DFT results

Q: What does LDA (VWN) give for FeAuNi (I4mm, #107)?
A: The net spin moment is 1.10 μ_B/atom.

Task: estimate the PBEsol result for AlB3N4 (P-43m, #215) (-1.5% uniaxial strain along [110]).
Answer: computed bandgap energy 3.27 eV